DFT results

Na5LiC6 [Imm2], (010) surface, 6.1 Å film by DFT-LDA => VBM depth below vacuum 4.89 eV
cubic germanium(II) telluride (100), 12.0 Å thick layer by GGA-PBEsol (remark: doubtful: the cells may differ in a second way, such as a distortion that only some of them made, so their differences needn't come from the stated change) => VBM depth below vacuum 4.20 eV